Crystal	Symmetry	System	Method	Remark	Result	experimental value
CuPt-type InAlP₂	-	(112̄0) slab, 8.1 Å slab	PBE+D3(BJ)	-	CBM depth below vacuum 4.0 eV	-
γ-InSe	R3m, No. 160	ultrathin sheet, 2-layer	PBEsol+D3(BJ)	-	calculated smallest valence-to-conduction band gap at the same k-point 1.058 eV	bulk InSe (rhombohedral, R3m): smallest direct gap = 1.35 eV
diamond cubic Si	-	(001) slab, 6.8-Å-thick slab passivated with hydrogen	GGA-PBEsol	-	calculated band gap E_g 1.6 eV	bulk Si (diamond structure, Fd-3m): band gap = 1.1 eV (0 K)
Ga₆Se₃Te₂S	-	ultrathin sheet	GGA-PBEsol	doubtful	CBM depth below vacuum 3.6 eV	-
C49 TiSi₂	Cmcm, No. 63	-	RPBE	doubtful: it includes the strain energy of another functional's geometry	heat of formation -0.5 eV/atom	TiSi2 (orthorhombic, Fddd): formation enthalpy = -42.9 kcal/mol
orthorhombic Mg₂CrMoO₈	Amm2, No. 38	-	GGA-PBEsol	-	atomic volume 13 Å^3/atom	-
trigonal Ga₂AlAs₂Sb	P3m1, No. 156	(112̄0) slab, 8.3 Å slab	PBE+D3(BJ)	-	CBM depth below vacuum 4.0 eV	-
lonsdaleite Ge	-	(101̄1) slab, 7.8-Å-thick slab passivated with hydrogen	GGA-PBE	-	CBM depth below vacuum 3.7 eV	-
rhombohedral Pb₂TeS	R3̄m, No. 166	(112̄0) slab, 8.9 Å slab	GGA-PBE	-	CBM depth below vacuum 3.5 eV	-
monoclinic HfZrTiN₃	C2, No. 5	N-site C (C_N) (site 2 of 3), on 1 of 15 sublattice sites	r²SCAN	-	DOS within ~0.4 eV of E_F 0.373 states/eV per atom	-
trigonal HfWC	P3m1, No. 156	(112̄0) slab, 4.6 Å slab	GGA-PBEsol	-	surface energy per unit area 3.1 J m⁻²	-
Ga5Al3As8	P3m1	Si substituting for Ga (site 5 of 5), 1 in 15	GGA-PBEsol	doubtful: it includes the strain energy of another functional's geometry	substitutional energy 1.1 eV	-
rhombohedral Al₄NiAg₃	R3̄m, No. 166	-	GGA-PBEsol	doubtful: it includes the strain energy of another functional's geometry	ΔE_mix vs. R3̄m AlAg and R3̄m AlNi 49.70 meV/atom	-
tetragonal In₅As₂Sb₃	I4̄m2, No. 119	(100) slab, 6.9 Å slab	DFT-LDA	doubtful: it includes the strain energy of another functional's geometry	surface energy per unit area 0.6 J m⁻²	-
cubic Zn₄Te₃S	P4̄3m, No. 215	-	GGA-PBE	-	largest normal-mode wavenumber at the simulation cell's Brillouin-zone center 241.0 cm⁻¹; ΔE_mix vs. F4̄3m ZnTe and F4̄3m ZnS 42.75 meV/atom	-
Ga3AlO6	R3	Si substituting for Al, 1 in 4	GGA-PBEsol	-	a 4.966 Å; unit cell dimension c 13.37 Å; mean dopant-site bond length (CN = 6) 1.829 Å; volume change per atom 0.952 %	-
monoclinic Li₂CrO₃	C2/c, No. 15	(001) slab, 4.7 Å slab	PBE+U	-	maximum spin magnetic moment on a single atom 2.042 μ_B	-
cubic Ti₂C	Fd3̄m, No. 227	C-site B (B_C), 25% B doping	r²SCAN	-	DOS within ~0.4 eV of E_F 0.574 states/eV per atom	-
trigonal AlSb	P3m1, No. 156	neutral Al-on-Sb antisite (Al_Sb), 36-atom simulation cell, +1% equibiaxial strain parallel to (0001)	PBE+D3	doubtful	M_tot per cell 0.000 μ_B	-
hexagonal WSeS	P6̄m2, No. 187	S-site Bi (Bi_S) (site 2 of 2), on 1 of 12 sublattice sites	vdW-DF	doubtful: it includes the strain energy of another functional's geometry	substitutional energy 3.1 eV	-
cubic Li₂AgCd	F4̄3m, No. 216	(100) slab, 9.2 Å slab	GGA-PBEsol	-	vacuum work function 3.8 eV	-
tetragonal ReMoO₆	P4mm, No. 99	Mo-site Nb (Nb_Mo), on 1 of 4 sublattice sites	r²SCAN	-	DOS within ~0.4 eV of E_F 0.157 states/eV per atom	-
tetragonal CaPbTe₂	P4/mmm, No. 123	neutral Te monovacancy (V_Te) (next to 4 Ca and 2 Pb), 32-atom host supercell	GGA-PBE	doubtful: the moment doesn't fit the electron count, so bands are partly filled on this k-mesh	calculated maximum bandgap in the neighbourhood of the Fermi energy 0.275 eV; calculated energy gap between occupied and unoccupied states 0.000 eV	-
rhombohedral Al4C3	R-3m	under +1.5% of biaxial strain in the (0001) plane	r2SCAN+rVV10	-	calculated maximum bandgap in the neighbourhood of the Fermi energy 1.661 eV; calculated energy gap between occupied and unoccupied states 1.661 eV	unstrained Al4C3 (R-3m): band gap = 3.0 eV (approximate value)